Computed values

Compound; Space group; Case; Functional; Remark; Result
Ag2TcI6; R-3; sheet, 2 layers; LDA; doubtful: the average over energy may be far from the value at the Fermi level itself, and can even change the other way; DOS within ~0.2 eV of EF 1.006 states/eV per atom
orthorhombic Sc₃P (scandium phosphide); Pnma; (010) face, 8.3 Å film; r²SCAN; -; DOS within ~0.2 eV of EF 1.070 states/eV per atom
tetragonal Sc-W compound ScW; P4/nmm; (001) face, 7.5 Å film; SOGGA; -; DOS within ~0.2 eV of EF 0.821 states/eV per atom
Ag3Cu7; P4/mmm; (101) surface, 5.6 Å film; LDA; doubtful; DOS within ~0.2 eV of EF 0.356 states/eV per atom
ScZrRuFe; F-43m; (110) surface, 11.1 Å film; vdW-DF-cx; -; "DOS within ~0.2 eV of EF 0.978 states/eV per atom; spin polarization ratio near the Fermi energy -20.83 %; maximum spin magnetic moment on a single atom 1.892 Bohr magnetons"
trigonal Ta₂NbCN₂; P3m1; (112̄0) face, 8.9 Å film; PBEsol; -; DOS within ~0.2 eV of EF 0.496 states/eV per atom
CsCo2P2; I4/mmm; (100) surface, 5.5 Å film; r²SCAN; doubtful; DOS within ~0.2 eV of EF 0.876 states/eV per atom
orthorhombic V-W compound VW; Cmmm; (100) face, 7.7 Å film; r²SCAN+D3(BJ)-ATM; doubtful; "DOS within ~0.2 eV of EF 0.884 states/eV per atom; spin polarization ratio near the Fermi energy 39.60 %; maximum spin magnetic moment on a single atom 1.794 Bohr magnetons"
orthorhombic BaVN₃ (barium vanadium nitride); Cmcm; (100) face, 4.2 Å film; r²SCAN; doubtful: the average over energy may be far from the value at the Fermi level itself, and can even change the other way; DOS within ~0.2 eV of EF 0.246 states/eV per atom
tetragonal Hf-Zn compound Hf₅Zn₃; P4/mmm; (110) face, 9.0 Å film; r²SCAN; -; DOS within ~0.2 eV of EF 0.924 states/eV per atom
monoclinic Ta-Nb-Ni-Al compound TaNbNi₂Al₄; Cm; -; r²SCAN+rVV10; -; DOS within ~0.2 eV of EF 0.716 states/eV per atom
tetragonal Hf₂SiAsTe₂; P4̄m2; sheet, 1 layer; HSE06+D3(BJ); -; DOS within ~0.2 eV of EF 0.183 states/eV per atom